When L12 NbRu3 (+2.4% [110] uniaxial strain) is calculated with GGA-PBEsol (remark: doubtful), the E_strain is 7.661 meV per atom.
We ran PET-OMat-S (machine-learned potential) on Ba3BiO (Pm-3m) (ε_biax = +2% in the (111) plane) and found that its E_strain is 5.191 meV per atom and its average in-plane stress (tensile positive) is 1.209 GPa.
When Sn2GeSi (R-3m) (+2.4% biaxial strain in the (11-20) plane, other dimensions held) is calculated with GGA-PBEsol (remark: doubtful), the E_strain is 11.58 meV per atom.
When BaSr2Ti3O9 (P4/mmm) (+3% biaxial strain in the (100) plane) is calculated with rigid-ion Morse (force field), the E_strain is 14.83 meV per atom and the average in-plane stress (tensile positive) is 6.164 GPa.
We ran SevenNet-l3i5 (machine-learned potential) on Sn2Ge5Se3Te4 (Cm) (ε_biax = +1% in the (100) plane) and found that its E_strain is 0.860 meV per atom and its average in-plane stress (tensile positive) is 0.471 GPa.
We ran SevenNet-0 (machine-learned potential) on RuCo2NiAl4 (P4/mmm) (ε_biax = +1.2% in the (100) plane) and found that its E_strain is 1.608 meV per atom and its average in-plane stress (tensile positive) is 1.800 GPa.
We ran CHGNet 0.3.0 (machine-learned potential) on ZnN6 (C2) (ε_biax = +2.4% in the (010) plane) and found that its E_strain is 0.809 meV per atom and its average in-plane stress (tensile positive) is 0.302 GPa.
When In5AlP4As2 (P3m1) (ε_biax = +1% in the (11-20) plane) is calculated with GGA-PBEsol, the E_strain is 2.002 meV per atom and the average in-plane stress (tensile positive) is 1.254 GPa.
We ran SevenNet-l3i5 (machine-learned potential) on HfZrSn2S8 (C2/m) (ε_biax = -1.2% in the (001) plane) and found that its E_strain is 1.726 meV per atom and its average in-plane stress (tensile positive) is -0.978 GPa.
When Sn2Si4GeC (Pm) (applied [001]–[010] shear of +3.38%) is calculated with PET-OMat-S (machine-learned potential), the E_strain is 3.017 meV per atom and the stress in shear is 1.374 GPa.
We ran MACE-MPA-0 (machine-learned potential) on MnCoNi2 (Pmmm) (ε_biax = -0.75% in the (001) plane) and found that its E_strain is 1.561 meV per atom and its average in-plane stress (tensile positive) is -2.919 GPa.
When ZrCuAl (Imma) (uniaxial ε_[010] = +3%, ε_⊥ = 0) is calculated with PET-OMAD-S (machine-learned potential), the E_strain is 8.540 meV per atom and the σ (uniaxial, tension positive) is 5.583 GPa.
When Mo4AlRuN2 (P-6m2) (-1.5% [11-20] uniaxial strain) is calculated with MACE-MPA-0 (machine-learned potential), the E_strain is 2.274 meV per atom and the σ (uniaxial, tension positive) is -3.944 GPa.
We ran GGA-PBEsol on Ag2Zn5Al (Pbam) (+3% biaxial strain in the (010) plane, other dimensions held) (remark: doubtful) and found that its E_strain is 14.21 meV per atom.
When RuIn3 (P42/mnm) (ε_biax = +1.5% in the (110) plane) is calculated with GGA-PBEsol, the E_strain is 4.956 meV per atom and the average in-plane stress (tensile positive) is 2.545 GPa.
When LiZn2GaS4 (I-42m) (ε_biax = -2.4% in the (100) plane) is calculated with MACE-MPA-0+D3(BJ) (machine-learned potential), the E_strain is 5.344 meV per atom and the average in-plane stress (tensile positive) is -1.887 GPa.